{"formula": "Be3Ir4V", "sg": "Pmmn, No. 59", "xc": "r2SCAN", "shear modulus [GPa]": 137, "Young's modulus [GPa]": 354}